CsGaCl$_{3}$ in No. 2; r²SCAN-L; calculated energy band gap: 4.06 eV
Pt$_{2}$AuSn$_{4}$ in No. 166, (0001) slab, 9.2 Å film; HSE06; calculated energy band gap: 0.00 eV
NbNi$_{2}$ in No. 194, (10$\bar{1}$0) slab, 8.2 Å film; PBEsol; calculated energy band gap: 0.00 eV
Au$_{2}$Cu$_{3}$Al$_{2}$, (001) slab, about 13 Å thick (on the ordered crystal's own axes), with Ga for the outermost Al; LDA; calculated energy band gap: 0.00 eV